First-principles data

orthorhombic Cu₃AsS₄(010) with a cubic NiAl(110) overlayer by r2SCAN+rVV10 => shortest distance across 2.20 Å, interface dipole -0.22 eV
tetragonal ZnAl₂Te₄(100) with a hexagonal ZrTe(101̄0) overlayer by r2SCAN+rVV10 => shortest distance across 3.78 Å, interface dipole 0.03 eV
tetragonal Sr₂TiO₄(001) with a cubic NiAl(110) overlayer by r2SCAN+rVV10 => shortest distance across 1.86 Å, interface dipole 3.35 eV
R-3m PdCoO2(0001) on Fm-3m NaH(100) by r2SCAN+rVV10 => shortest distance across 1.62 Å, interface dipole 3.93 eV